DFT results

* a-Al₀.₅Si₀.₅O₁.₀₇N₀.₄₆/4H-SiC heterojunction: dielectric-dependent PBE0 (remark: a learned potential made the glass) calculated insulator gap 6.415 eV
* P4/mmm TaRu(101) on Pm-3m ZrRh3(100): r2SCAN+rVV10 work of separation 5.01 J/m², shortest distance across 2.42 Å, contact potential 0.01 eV
* cubic ZnSe (110)/orthorhombic AlGaN₂ (100) [wurtzite (11-20)] interface: r2SCAN+rVV10 with HSE06 band edges valence offset (film less substrate) 0.68 eV, conduction offset (film less substrate) -1.37 eV
* hexagonal Hf (101̄0)/monoclinic ScTaO₄ (010) interface: r2SCAN+rVV10 (remark: this method failed a lab check: work of separation) work of separation 2.26 J/m²
* Sr0.5Pb0.5SnO3/BaHf0.75Ti0.25O3 on La0.5Bi0.5ScO3(001): a dielectric-dependent hybrid + SOC (remark: this method failed a lab check: barrier for electrons) electron barrier from the first layer into the second 0.573 eV
* Fm-3m SnF3(111) on Fm-3m Mg2Sn(111): r2SCAN+rVV10 work of separation 1.12 J/m², shortest distance across 1.93 Å, interface dipole 0.03 eV
* Pd(001) on Si-ended W5Si3(110) (W5Si3 structure): r2SCAN+rVV10 (remark: this method failed its lab check) work of separation 4.20 J/m², work of adhesion (at most twice the metal's surface energy) 4.20 J/m², contact angle 1 degrees
* Al₃Sc (111)–LiGaO₂ (010) interface: r2SCAN+rVV10 spacing 1.99 Å
* ZrCr₂/Si (110) Schottky junction: r2SCAN interface energy -0.11 J/m²
* cubic CuCl (110)/cubic GaP (110) interface: HSE06 (remark: not checked against measurements) valence offset (film less substrate) -0.03 eV, conduction offset (film less substrate) 0.11 eV
* SrSn0.25Ti0.75O3/La0.5Bi0.5Ga0.75Sc0.25O3 on NdGaO3(001): a dielectric-dependent hybrid + SOC (remark: this method failed a lab check: barrier for electrons) electron barrier from the first layer into the second 0.866 eV
* cubic Ta (110)/orthorhombic CsCuO (110) interface: r2SCAN+rVV10 shortest distance across 3.92 Å, interface dipole 3.15 eV
* Re₂P/β-Ga₂O₃ (010) Schottky junction: r2SCAN with HSE06 band edges (remark: this method failed its lab check) electron barrier 0.45 eV, hole barrier 3.73 eV
* R-3m AgScO2(0001) on Pna21 BeSiN2(100): r2SCAN+rVV10 with HSE06 band edges valence offset (film less substrate) 2.28 eV, conduction offset (film less substrate) -0.70 eV
* PdCu/α-Ga₂O₃ (0001) Schottky junction: r2SCAN interface energy 1.75 J/m²
* bilayer with MoSe₂ on top of ZrS₂: r2SCAN+rVV10 with HSE06 band edges (remark: this method failed a lab check: barrier for holes) hole barrier from the lower sheet into the upper -1.317 eV
* Al3Sc(111) on HfSiO4(101) (zircon structure): r2SCAN+rVV10 with HSE06 band edges electron barrier 3.00 eV
* hexagonal NiSb (0001)/monoclinic ZrMo₂O₈ (201̄) interface: r2SCAN+rVV10 shortest distance across 1.80 Å, interface dipole -1.39 eV
* TiCr₂/BeTe (110) Schottky junction: r2SCAN interface energy 0.91 J/m²
* cubic SrS (100)/orthorhombic Sr₃P₄ (010) interface: r2SCAN+rVV10 work of separation 0.48 J/m², shortest distance across 3.01 Å, interface dipole -0.05 eV
* cubic HfN (100)/orthorhombic ZrO₂ (100) Schottky contact: r2SCAN+rVV10 with HSE06 band edges (remark: this method failed a lab check: a barrier's change between two metals on one substrate) electron barrier 0.92 eV, hole barrier 4.58 eV
* Ga (010)–CaTiO₃ (001) interface: r2SCAN+rVV10 spacing 1.87 Å
* K/α-Ga₂O₃ (0001) Schottky junction: r2SCAN with HSE06 band edges (remark: this method failed its lab check) electron barrier -0.39 eV, hole barrier 5.01 eV
* NiSi₂/Ga₂AsSb (001) Schottky junction: r2SCAN with HSE06 band edges (remark: this method failed a lab check: a barrier's change between two contacts on one III–V crystal; this method failed a lab check: a barrier's change between two nitrides or other such compounds on Si or Ge) electron barrier 0.16 eV, hole barrier 0.26 eV
* tetragonal MgSiAs₂ (001)/cubic CuBr (100) interface, lattice match 2: r2SCAN+rVV10 work of separation 1.33 J/m², shortest distance across 2.28 Å, interface dipole -1.06 eV
* Cd (0001)–Ta₂C (011̄1) interface: r2SCAN+rVV10 work of separation 1.92 J/m², work of adhesion (at most twice the metal's surface energy) 0.92 J/m², contact angle 0 degrees, spacing 2.46 Å
* hexagonal Hf (0001)/tetragonal TlInTe₂ (100) Schottky contact: r2SCAN+rVV10 with HSE06 band edges (remark: this method failed a lab check: a barrier's change between two metals on one substrate) electron barrier 0.11 eV, hole barrier 0.80 eV
* P-3m1 AgScSe2(10-12) on P42/mnm ZnF2(100): r2SCAN+rVV10 with HSE06 band edges valence offset (film less substrate) 4.35 eV, conduction offset (film less substrate) -0.45 eV
* tetragonal Mo₂N (001)/tetragonal AlInAs₂ (001) [zincblende (100)] interface: r2SCAN+rVV10 shortest distance across 2.70 Å, interface dipole -0.60 eV
* cubic AlP (110)/tetragonal AlInP₂ (112) [zincblende (110)] interface: r2SCAN+rVV10 with HSE06 band edges valence offset (film less substrate) -0.54 eV, conduction offset (film less substrate) -0.46 eV
* I-42d MgSiAs2(110) on I-42d CdGeAs2(110): r2SCAN+rVV10 work of separation 0.98 J/m², shortest distance across 2.34 Å, interface dipole -0.12 eV
* P-4m2 Ga2AsP(112) [zincblende (110)] on P-4m2 AlGaAs2(100) [zincblende (110)], fit 4: r2SCAN+rVV10 work of separation 1.94 J/m², shortest distance across 2.38 Å, interface dipole 0.11 eV